DFT results

rev-vdW-DF2//r²SCAN+rVV10 run on amorphous Si3N4 with 4.3 NH2 and 4.3 NH per nm², reaction N-H* + RuCp2 → N-Ru(C5H5)* + CpH (RuCp2 = bis(cyclopentadienyl)ruthenium) at a full inhibitor layer of butanal (bound by butanal → C4H8O*; 0.9 per nm²), 1.16 nm² cell (remark: not checked against measurements; its edge-sharing tetrahedra may be unusually reactive; one patch of a glass that a learned potential made; the slab has a lower form) finished: transition-state level, with the zero of energy at the separated reactants = 1.63 eV, surface reaction barrier starting from the adsorbed state = 2.42 eV, ETS(inhibited) − ETS(uninhibited), each at its best site = -0.09 eV, energy of the adsorbed products relative to the separated reactants = 0.91 eV, energy of the separated products relative to the separated reactants = 2.09 eV
r²SCAN+rVV10 run on clean Ru(0001), reaction CoCp(CO)2 → Co(C5H5)(CO)* + CO* (CoCp(CO)2 = dicarbonyl(cyclopentadienyl)cobalt) at a full inhibitor layer of bis(dimethylamino)dimethylsilane (bound by SiMe2(NMe2)2 → SiC6H17N2* + ½ H2; 1.9 per nm²), supercell area of 1.57 nm² (remark: not checked against measurements; the inhibitors move aside, over an unknown barrier; the top may be a constrained point on the way into the layer) finished: transition-state level, with the zero of energy at the separated reactants = -0.31 eV
HSE06-D3(BJ)//r²SCAN+rVV10 run on amorphous Al2O3 with 7.2 OH per nm², reaction O-H* + MoCl5 → O-MoCl4* + HCl at a full inhibitor layer of phenol (bound by phenol + OH* → C6H5O* + H2O; 3.6 per nm²), less one molecule per cell,, 1.11 nm² cell (remark: not checked against measurements; one patch of a glass that a learned potential made; the slab has a lower form) finished: transition-state level, with the zero of energy at the separated reactants = -0.37 eV, surface reaction barrier starting from the adsorbed state = 1.13 eV, ETS(inhibited) − ETS(uninhibited), each at its best site = 1.08 eV, energy of the adsorbed products relative to the separated reactants = -1.03 eV, energy of the separated products relative to the separated reactants = -0.94 eV
rev-vdW-DF2//r²SCAN+rVV10 run on a-SiO2 with an OH site density of 4.1 sites/nm², reaction [C2H3O2]* + HfI4 → I* + [C2H3O2]HfI3 at a full inhibitor layer of acetic acid (bound by AcOH + OH* → C2H3O2* + H2O; 3.4 per nm²), supercell area of 1.45 nm² (remark: not checked against measurements; one patch of a glass that a learned potential made; the slab has a lower form) finished: transition-state level, with the zero of energy at the separated reactants = 0.58 eV, surface reaction barrier starting from the adsorbed state = 1.80 eV, energy of the adsorbed products relative to the separated reactants = -0.50 eV, energy of the separated products relative to the separated reactants = 0.23 eV
optB88-vdW//r²SCAN+rVV10 run on bare W(110), reaction HfCp(NMe2)3 → C11H22HfN3* + H* (by C-H scission; HfCp(NMe2)3 = (cyclopentadienyl)tris(dimethylamido)hafnium) at a full inhibitor layer of aniline (bound by aniline → C6H6N* + ½ H2; 2.0 per nm²), less one molecule per cell,, 1.48 nm² cell (remark: not checked against measurements; an unconfirmed saddle) finished: transition-state level, with the zero of energy at the separated reactants = -1.20 eV, surface reaction barrier starting from the adsorbed state = 0.72 eV, ETS(inhibited) − ETS(uninhibited), each at its best site = 1.32 eV
optB88-vdW//r²SCAN+rVV10 run on a-HfO2 with an OH site density of 6.7 sites/nm², reaction Hf(NO3)4 → Hf(NO3)3* + NO3*, supercell area of 1.19 nm² (remark: r2SCAN+rVV10 missed its lab check on barriers; a higher saddle may lie on the way; one patch of a glass that a learned potential made) finished: transition-state level, with the zero of energy at the separated reactants = -2.10 eV